Computed values

According to HSE06+D3(BJ), In3GaSe3S (Cm) (under uniaxial strain of +1.5% in the [001] direction) has a theoretical VBM–CBM gap of 1.24 eV. At the PBEsol level, Ti2Ta5Mo (I4/mmm) shows a theoretical VBM–CBM gap of 0.00 eV. At the PBEsol level, Ti3VC2Si2 (Pm) shows a theoretical VBM–CBM gap of 0.00 eV. According to HSE06, In3NSb2 (P3m1) has a theoretical VBM–CBM gap of 0.00 eV. According to CAM-B3LYP, Mg2Sn2Se3Te (Cm) has a theoretical VBM–CBM gap of 2.79 eV. At the optB86b-vdW level, InGa2BSb3P (Cm) (on the lattice of InGa2BAs3P) shows a theoretical VBM–CBM gap of 0.00 eV. According to TM, TiNbMoCu (F-43m) (biaxially strained by -1% in the (001) plane) has a theoretical VBM–CBM gap of 0.00 eV. At the HSE06 level, Cs2Na3AgF6 (C2) shows a theoretical VBM–CBM gap of 4.73 eV. According to HSE06, hexagonal gadolinium sesquioxide (P-3m1) (biaxially strained by -1.2% in the (10-10) plane) (remark: doubtful: the k-points may have missed a band edge, or a crossing of bands) has a theoretical VBM–CBM gap of 5.50 eV. Experiment gives unstrained Gd2O3 (Ia-3) a band gap of 5.5 eV. According to HSE06, titanium orthosilicate (F-43m) has a theoretical VBM–CBM gap of 5.93 eV. At the PBEsol level, Co4HfNbSi4 (Cmmm) (under uniaxial strain of +0.8% in the [100] direction) shows a theoretical VBM–CBM gap of 0.00 eV. According to PBEsol, K4HClBr2 (P2/m) (+1.5% biaxial strain in the (001) plane) has a theoretical VBM–CBM gap of 3.70 eV. At the mTASK level, Re2SSeTe2 (P3m1) shows a theoretical VBM–CBM gap of 0.00 eV. At the HSE06 level, GdIr2Ga2 (I4/mmm) (under uniaxial strain of +2% in the [001] direction, other dimensions fixed) shows a theoretical VBM–CBM gap of 0.00 eV. At the r²SCAN level, ScZrN (P-6m2) (biaxially strained by +0.75% in the (11-20) plane) shows a theoretical VBM–CBM gap of 0.00 eV. According to DD-RSH-CAM, Cd2Zn3S2Te3 (R3m) (biaxially strained by +2.4% in the (0001) plane) has a theoretical VBM–CBM gap of 1.36 eV. According to HSE06, aluminium monoxycarbide (I-42d) has a theoretical VBM–CBM gap of 2.82 eV. According to r²SCAN, Na3LiSr2O4 (Cm) (+2% biaxial strain in the (100) plane) has a theoretical VBM–CBM gap of 3.48 eV. According to LDA, HfRe (Pm-3m) has a theoretical VBM–CBM gap of 0.00 eV. At the WC level, BaZn2AgSi (I4mm) (on the lattice of BaMg2AgSi) shows a theoretical VBM–CBM gap of 0.00 eV. At the optB86b-vdW level, HfThCl8 (I-4m2) (biaxially strained by +0.5% in the (110) plane) shows a theoretical VBM–CBM gap of 3.30 eV. At the evGW0@r2SCAN level, Re2MoS3Se2Te (Cm) shows a theoretical VBM–CBM gap of 0.43 eV. At the PBEsol level, InGa5Bi6 (P3m1) shows a theoretical VBM–CBM gap of 0.00 eV. According to HSE06, In3Ga2AlN6 (Pmm2) has a theoretical VBM–CBM gap of 1.63 eV.